DFT results

When K$_2$AgI$_3$ (space group Pnma) is calculated with r2SCAN+rVV10, the distance to the next valence band is 0.00 eV.

We ran r2SCAN+rVV10 on AuIn5Te8 (space group C2) and found that its distance to the next valence band is 0.04 eV.

We ran r2SCAN+rVV10 on the calcium ytterbium antimonide Ca2YbSb2 (space group No. 164) and found that its distance to the next valence band is 0.02 eV.

When LaInSe$_2$ (space group R$\bar{3}$m) is calculated with r2SCAN+rVV10, the distance to the next valence band is 1.56 eV.

When C$_7$H$_{10}$N$_2$O$_2$ (space group P$\bar{1}$) is calculated with r2SCAN+rVV10, the distance to the next valence band is 0.00 eV.

When KPd$_2$S$_3$ (space group R$\bar{3}$m) is calculated with r2SCAN, the distance to the next valence band is 0.01 eV.

We ran r2SCAN+rVV10 on ZnInAlSe4 (space group I-4) and found that its distance to the next valence band is 0.00 eV.

When C26H24Cl6N2O2Pt (space group P-1) is calculated with r2SCAN+rVV10, the distance to the next valence band is 0.12 eV.

When CsSrBr$_3$ (space group Pnma) is calculated with r2SCAN+rVV10, the distance to the next valence band is 0.00 eV.

When Cs$_2$RbVO$_4$ (space group P2$_1$/m) is calculated with r2SCAN, the distance to the next valence band is 0.00 eV.

When Na$_2$Ag$_2$CaBr$_6$ (space group C2/m) is calculated with r2SCAN+rVV10, the distance to the next valence band is 0.01 eV.

When Na$_2$AcScTe$_4$ (space group P2/m) is calculated with r2SCAN+rVV10, the distance to the next valence band is 0.00 eV.

When Sr$_2$SnTe$_4$ (space group Ama2) is calculated with r2SCAN+rVV10, the distance to the next valence band is 0.00 eV.

We ran r2SCAN on IrSe$_2$F (space group C2/m) and found that its distance to the next valence band is 0.54 eV.

We ran r2SCAN+rVV10 on BaGaAs (space group Cm) and found that its distance to the next valence band is 0.56 eV.

When CsNaU$_2$O$_7$ (space group P4/mmm) is calculated with r2SCAN, the distance to the next valence band is 0.21 eV.